ordered Ge1.5Si3.5C (Cm), B_C center (next to 2 Ge and 2 Si), 1 in 6 | DFT (PBEsol) | D(E) averaged from about 0.4 eV below to about 0.4 eV above E_F 0.095 states/eV per atom
θ-TaN, As_N center, 1 in 18 | OFR2 | D(E) averaged from about 0.4 eV below to about 0.4 eV above E_F 0.055 states/eV per atom